Simulation summary

Crystal; Symmetry; System; Functional; Remark; Formation energy with Fermi level at valence band top (charge +2) [eV]; Formation energy with Fermi level at valence band top (charge +1) [eV]; Formation energy with Fermi level at valence band top (charge 0) [eV]; Formation energy with Fermi level at valence band top (charge -1) [eV]; Formation energy with Fermi level at valence band top (charge -2) [eV]
tetragonal ordered Cd₀.₅Zn₀.₅Se; P4̄m2, no. 115; vacant Cd site, under the most favorable growth conditions for the defect; r2SCAN+rVV10 with HSE06 band edges; further charges may be stable; 1.68; 2.22; 2.23; 2.40; 3.28